Calculated properties

Formula, Space group, Case, Method, Remark, Result
Ag₂FeSnSe₄, "Pmn2₁, No. 31", "Sb_{Sn}, 1 of 4 replaced", r2SCAN, "doubtful: the moment doesn't fit the electron count, so bands are partly filled on this k-mesh", computed energy separation between the highest filled and lowest empty states 0.000 eV
GaAl₆Sb₇, "R3m, No. 160", "Ga_{Sb}[0] (site 2 of 7), periodic cell with 42 atoms", HSE06, -, computed energy separation between the highest filled and lowest empty states 0.000 eV
In₆NP₃As₂, "Pm, No. 6", "Ge_{In} (site 2 of 6), 1 of 12 replaced", SCAN+rVV10, -, computed energy separation between the highest filled and lowest empty states 0.000 eV
AgGa3As2Se2, P-4m2, "Pb substituting for Ga (next to 2 As and 2 Se), 1 in 12", HSE06, -, computed energy separation between the highest filled and lowest empty states 0.000 eV
MnIn2HfO6, R3, "neutral In vacancy (site 2 of 2), 40-atom cell", HSE06, -, computed energy separation between the highest filled and lowest empty states 1.947 eV; net μ_spin per cell 17 μB; maximum local spin moment 4.590 μB
PbSn₅Se₆, "C2/m, No. 12", -, HSE06, doubtful: the cell's symmetry or starting geometry may have kept it from a lower structure, computed energy separation between the highest filled and lowest empty states 0.033 eV
La3CrAlS7, P63, "neutral La interstitial, 24-atom cell", r2SCAN+rVV10, -, computed energy separation between the highest filled and lowest empty states 0.172 eV
In₃PAsSb, "Pm, No. 6", "Cd_{In} (site 1 of 6), 16.7% Cd-doped", r2SCAN+D4, -, computed energy separation between the highest filled and lowest empty states 0.000 eV
In₂PAs, "Pmm2, No. 25", "Va_{In}[0] (site 1 of 5), periodic cell with 32 atoms", PBEsol, -, computed energy separation between the highest filled and lowest empty states 0.000 eV
FeAsO₄, "P1̄, No. 2", "Co_{Fe}, 1 of 10 replaced", PBEsol, -, computed energy separation between the highest filled and lowest empty states 0.265 eV
wurtzite ZnSe, P63mc, "Si substituting for Zn, 1 in 18", r2SCAN+rVV10, -, computed energy separation between the highest filled and lowest empty states 0.841 eV
Sr₂FeAs₂O₆, "C2/m, No. 12", "Oᵢ[0], periodic cell with 33 atoms", HISS, -, computed energy separation between the highest filled and lowest empty states 4.079 eV; net μ_spin per cell 12 μB; maximum local spin moment 3.567 μB